## As1 H1 Sr1 Zn1 (P4/nmm)
r2SCAN results
energy of formation: -0.79 eV/atom

## BaSr2Zn3 (P4/mmm)
r2SCAN results
volume: 30.8 Å³/atom